First-principles data

Compound  Space group  Case  Functional  Remark  Result
Ga2S3  No. 109  under uniaxial strain of -2% in the [001] direction  mTASK  -  mh* (harmonic average over directions) 0.769 m₀
Li4Bi2Al2Se3S5  No. 1  -  GGA-PBEsol  -  mh* (harmonic average over directions) 0.935 m₀
Rb2GeBr4  No. 139  -  LDA  -  mh* (harmonic average over directions) 0.147 m₀
C14H18Br2At2N2  P-1  -  LDA  doubtful  mh* (harmonic average over directions) 3.454 m₀
RhTeCl  No. 12  -  rev-vdW-DF2  -  mh* (harmonic average over directions) 1.008 m₀
Ga2TeS  No. 160  under uniaxial strain of -2% in the [1-100] direction  rev-vdW-DF2  doubtful  mh* (harmonic average over directions) 0.331 m₀
SrNiSO6  No. 149  +0.5% isotropic strain within the (0001) plane  GGA-PBEsol  -  mh* (harmonic average over directions) 2.534 m₀; elastic strain energy 0.446 meV/atom; average in-plane stress (tensile positive) 1.565 GPa
Rb2K2AgAuAs2  Pm  -  GGA-PBEsol  doubtful  mh* (harmonic average over directions) 3.105 m₀
RuAgF6  No. 148  under uniaxial strain of +1.2% in the [0001] direction  r²SCAN  doubtful  mh* (harmonic average over directions) 1.449 m₀
Xe  No. 229  -  MGGAC  doubtful  mh* (harmonic average over directions) 2.365 m₀
BaSrIn4O8  No. 1  -  r²SCAN  doubtful  mh* (harmonic average over directions) 2.170 m₀
Ga4Al2As3P3  No. 156  -  WC  -  mh* (harmonic average over directions) 0.183 m₀